## ferroelectric LiNbO3 (R3c)
GGA-PBE results
harmonic mean of the directional hole effective masses: 2.035 m_0

## SnAsBr (P3m1)
LDA results
remark: doubtful: the gap is so narrow that the bands may be inverted
harmonic mean of the directional hole effective masses: 0.236 m_0

## zircon-type ScPO4 (I41/amd), +1.5% [110] uniaxial strain
r²SCAN results
remark: doubtful
harmonic mean of the directional hole effective masses: 2.527 m_0

## Mg2HfGeO6 (R3)
LDA results
remark: doubtful
harmonic mean of the directional hole effective masses: 1.652 m_0

## LaBiAl2O6 (P4/mmm)
GGA-PBE results
remark: doubtful
harmonic mean of the directional hole effective masses: 1.237 m_0

## Mg2ScGa3O8 (Cm), (001) in-plane biaxial strain of +1.5%
GGA-PBE results
remark: doubtful
harmonic mean of the directional hole effective masses: 1.102 m_0

## La2YScO6 (P3m1)
WC results
harmonic mean of the directional hole effective masses: 3.633 m_0

## Al2O3 (R3m), +2.4% uniaxial strain along [0001], other dimensions held
GLLB-SC results
harmonic mean of the directional hole effective masses: 0.914 m_0

## Zn4Te3S (P-43m), -0.8% biaxial strain in the (001) plane
rSCAN results
harmonic mean of the directional hole effective masses: 0.253 m_0

## La2YAlO6 (P4/mmm)
GGA-PBEsol results
remark: doubtful
harmonic mean of the directional hole effective masses: 0.681 m_0

## CsTlHBr (P4mm)
r²SCAN results
harmonic mean of the directional hole effective masses: 0.775 m_0

## Ta2O5 (Pmm2), -1.5% [100] uniaxial strain
GGA-PBEsol results
harmonic mean of the directional hole effective masses: 1.872 m_0

## SnPtS2Se2 (C2/m)
revTPSS results
harmonic mean of the directional hole effective masses: 0.404 m_0

## Y2ScBiO6 (R3)
GGA-PBE results
harmonic mean of the directional hole effective masses: 2.463 m_0

## CoSbS (P213), -0.5% [001] uniaxial strain
GGA-PBE results
remark: doubtful
harmonic mean of the directional hole effective masses: 0.509 m_0

## AlGaAsP (Pmm2), (010) in-plane biaxial strain of -2.4%
r²SCAN results
harmonic mean of the directional hole effective masses: 0.256 m_0
strain energy Es: 14.05 meV atom⁻¹
⟨σ∥⟩ (tension positive): -4.444 GPa

## Ga2TiO5 (C2/c), +1.6% uniaxial strain along [010]
optB88-vdW results
harmonic mean of the directional hole effective masses: 1.066 m_0
strain energy Es: 1.758 meV atom⁻¹
axial stress under uniaxial loading (tensile positive): 3.343 GPa

## HfZrSn2O8 (I-4)
GGA-PBEsol results
remark: doubtful
harmonic mean of the directional hole effective masses: 2.071 m_0

## spinel Sn3N4 (Fd-3m)
GGA-PBEsol results
remark: doubtful
harmonic mean of the directional hole effective masses: 0.798 m_0

## tetragonal Ruddlesden-Popper Sr3Hf2O7 (I4/mmm), +1% [110] uniaxial strain
GGA-PBEsol results
harmonic mean of the directional hole effective masses: 1.354 m_0
strain energy Es: 0.828 meV atom⁻¹
axial stress under uniaxial loading (tensile positive): 1.951 GPa

## monoclinic In2Ge2O7, +1.2% [001] uniaxial strain
GGA-PBEsol results
harmonic mean of the directional hole effective masses: 1.271 m_0
strain energy Es: 0.775 meV atom⁻¹
axial stress under uniaxial loading (tensile positive): 1.610 GPa

## Bi2S3, 2D sheet, +2% equibiaxial in-plane strain
WC results
harmonic mean of the directional hole effective masses: 1.022 m_0

## MnNiF4 (Cmmm)
r²SCAN results
remark: doubtful
harmonic mean of the directional hole effective masses: 3.556 m_0

## Cd3ZnSe4 (P3m1), strained +1.5% in shear between [11-20] and [1-100]
GGA-PBE results
harmonic mean of the directional hole effective masses: 0.199 m_0
strain energy Es: 0.308 meV atom⁻¹
shear component of the stress tensor: 0.229 GPa

## double perovskite Sr2AlSbO6, +0.75% [110] uniaxial strain
PBE+D4 results
remark: doubtful
harmonic mean of the directional hole effective masses: 0.967 m_0

## InYAl2N4 (P3m1)
GGA-PBEsol results
harmonic mean of the directional hole effective masses: 0.648 m_0

## InGa7Sb8 (P3m1)
LAK results
harmonic mean of the directional hole effective masses: 0.152 m_0

## CdZnSSe (Pmm2), under 0.5 GPa pressure
LDA (VWN) results
harmonic mean of the directional hole effective masses: 0.213 m_0

## CuScSiO4 (I212121), under 3 GPa pressure
r²SCAN results
harmonic mean of the directional hole effective masses: 3.357 m_0

## HfTiO4 (I41md), (001) in-plane biaxial strain of +1.5%
TPSS results
harmonic mean of the directional hole effective masses: 2.634 m_0
strain energy Es: 5.121 meV atom⁻¹
⟨σ∥⟩ (tension positive): 5.120 GPa

## In6Se5S, 2D sheet, uniaxial strain εxx = -2%, x ∥ shortest lattice vector
r²SCAN results
remark: doubtful
harmonic mean of the directional hole effective masses: 4.962 m_0

## KHV2O6 (R3)
GGA-PBEsol results
remark: doubtful
harmonic mean of the directional hole effective masses: 4.149 m_0